## Cd₂Mg₂S₃Se in Cm, no. 8
GGA-PBEsol results
avg. NN distance at the Mg site (4 neighbors): 2.493 Å

## GaAl3B2N6 in P3m1, at 8 GPa
GGA-PBEsol results
lattice parameter a: 2.922 Å
c lattice constant: 14.34 Å
theoretical density: 4.013 g/cm^3
mean NN distance: 1.711 Å
minimum distance from Al to its nearest neighbors: 1.817 Å
longest Al bond length in the first coordination shell: 1.873 Å

## rutile molybdenum dioxide, ε_[110] = -3%, uniaxial
GGA-PBE results
DOS near EF (about ±0.2 eV): 0.279 states/eV per atom
spin polarization around the Fermi energy: 64.49 %
max. atomic spin moment ms: 1.112 μB
strain energy: 13.24 meV/atom
uniaxial stress (+ tensile, − compressive): -12.21 GPa

## Mg4STe3 in P-4m2, +1.5% biaxial strain in the (001) plane, other dimensions held
PET-OMat-S (machine-learned potential) results
remark: without LO-TO splitting
highest-frequency Γ mode without LO–TO splitting: 294 cm^-1